{"formula": "Mn3Co8Si5", "sg": "Pm-3m, #221", "xc": "phonons alone in PBEsol, with the spins held in order, at 300 K", "phonon-limited electron MFP at 300 K [nm]": 12.9, "phonon contribution to the electrical resistivity at 300 K [micro-ohm cm]": 16.73}
{"formula": "Ga2GeSbAs", "sg": "Imm2, #44", "case": "(010)-oriented surface", "xc": "r²SCAN+rVV10", "surface energy σ [J/m²]": 0.75}
{"formula": "MgRhAl4", "sg": "Pmma, #51", "case": "spin-orbit: if heavy", "xc": "phonons alone in r²SCAN, at 300 K", "resistivity due to phonon scattering at 300 K, calculated with the r2SCAN functional and any correction for spin-orbit interaction [micro-ohm cm]": 16.79, "electron MFP at 300 K (r²SCAN, incl. SOC correction if any) [nm]": 13.1}
{"formula": "NaCa2GdFe4Ti8O24", "sg": "Pm", "xc": "r²SCAN+U", "rigidity modulus [GPa]": 82, "Young's modulus [GPa]": 211}
{"formula": "CsTaAs2", "sg": "I-42d, #122", "xc": "DFT (r2SCAN)", "formation energy [eV/atom]": -0.39}
{"formula": "Y3SiSe2", "sg": "Immm, #71", "case": "(130)-oriented surface", "xc": "DFT (r2SCAN)", "surface energy σ [J/m²]": 0.71}
{"formula": "spinel MgZr2S4", "xc": "DFT (r2SCAN)", "width of the transparency window above the lowest plasmon [eV]": 1.28, "width of the hyperbolic energy window [eV]": 0.00, "chroma C*": 20, "L* colour parameter": 38, "colour coordinate a*": -3, "b*": -19}
{"formula": "Ti3Ni20P6", "sg": "Fm-3m, #225", "xc": "DFT (r2SCAN)", "degree of current spin polarization (negative when minority-spin dominated) [%]": 0.00, "lowest intraband plasma frequency over all polarization directions [eV]": 1.53, "maximum directional plasma frequency ω_p,max [eV]": 1.53, "resistivity–mean free path product [10⁻¹⁶ Ω m²]": 28.5, "best-axis ρλ product [10⁻¹⁶ Ω m²]": 28.5, "(ρλ)_max (worst axis) [10⁻¹⁶ Ω m²]": 28.5}
{"formula": "potassium vanadium trioxide (KVO3)", "sg": "Pbcm, #57", "case": "temperature: 300", "xc": "Boltzmann equation in PET-MAD, on a structure that the potential relaxed and DFT didn't", "mean frequency-normalised phonon linewidth at 300 K from MLIP-based Boltzmann transport [%]": 8.75}
{"formula": "LaTa7O19", "sg": "P-6c2", "case": "no spin", "xc": "DFT (r2SCAN)", "calculated direct band gap [eV]": 3.68}
{"formula": "SiBCP", "sg": "P3m1, #156", "xc": "DFT (r2SCAN)", "bulk modulus B [GPa]": 191}
{"formula": "TaNbC2", "sg": "P6_3/mmc, #194", "xc": "DFT (r2SCAN)", "formation energy [eV/atom]": -0.69}